First-principles data

rhombohedral BiInS₃ (space group R3c) by DFT-PBEsol -> θD from elastic constants 193.1 K
Al3NAs2 (space group I-4m2) by DFT-PBEsol -> θD from elastic constants 444.2 K
hexagonal HfZr₂N₃ (space group P6₃/mmc) by PET-OMat-S (machine-learned potential) -> θD from elastic constants 561.1 K
monoclinic YGa₂InN₄ (space group P2/m) by DFT-r2SCAN -> θD from elastic constants 481.3 K
InAlPSb (space group Pmm2), on the lattice of InGaPSb by DFT (LDA) -> θD from elastic constants 291.6 K
NiRu (space group P4/mmm), on the lattice of NiFe by DFT-PBEsol -> θD from elastic constants 588.5 K
hexagonal InP (space group P6₃/mmc) by SevenNet-l3i5 (machine-learned potential) -> θD from elastic constants 189.7 K [experimental value: InP (zincblende, F-43m): Debye temperature = 321 K (0 K)]
Sn3Si5Ge8 (space group Cm), Cm order with 50% unlike pairs by PET-OMat-S (machine-learned potential) -> θD from elastic constants 334.4 K